orthorhombic HfVO4 (space group Cmmm)
functional: r2SCAN meta-GGA
atomic volume: 11.2 Å^3/atom

monoclinic Ba5GeBr5(110) surface (space group C2/m)
functional: r2SCAN meta-GGA
specific surface energy: 0.31 J m-2

monoclinic Cu2GaAlSe2S2 (space group C2)
functional: r²SCAN with the gap of HSE06, with independent particles
n_max at 1310 nm: 2.61

hexagonal CaAuAs (space group P6_3/mmc)
functional: time-dependent r²SCAN
main EELS peak energy (TDDFT): 15.7 eV